Calculated properties

Q: What does PET-MAD-S 1.6 (machine-learned potential) give for In₃AlPAs₃ (space group P3m1, #156)?
A: The average κL at 300 K is 18.45 W/(m K), the 300 K lattice thermal conductivity (LTC) transverse to the c axis is 20.61 W/(m K), the c-axis phonon thermal conductivity κph at T = 300 K is 14.13 W/(m K) and the direction-averaged lattice contribution to the thermal conductivity at 300 K with every element isotopically pure is 18.48 W/(m K).

Task: estimate the PET-OMat-S+D3(BJ) (machine-learned potential) result for Sc2O2S (space group P63/mmc).
Answer: average κL at 300 K 15.07 W/(m K), 300 K lattice thermal conductivity (LTC) transverse to the c axis 17.61 W/(m K), c-axis phonon thermal conductivity κph at T = 300 K 9.999 W/(m K) and direction-averaged lattice contribution to the thermal conductivity at 300 K with every element isotopically pure 15.26 W/(m K)